{"formula": "monoclinic Mg4VO5", "sg": "No. 12", "case": "temperature: 300, mass of: V, mass: 24.3", "xc": "Boltzmann equation in the hybrid HSE06, with V's mass set to 24.3", "remark": "without scattering by spins", "b-axis lattice thermal conductivity κ_lat at 300 K with mass substitution on one element (HSE06, phonon BTE) [W/(m·K)]": 37.34, "κph parallel to c at 300 K from the Peierls–Boltzmann equation at the HSE06 level, with one element assigned a different mass [W/(m·K)]": 30.55}
{"formula": "monoclinic Al4(P2S6)3", "sg": "No. 5", "xc": "r²SCAN+rVV10", "ΔEf [eV per atom]": -0.63}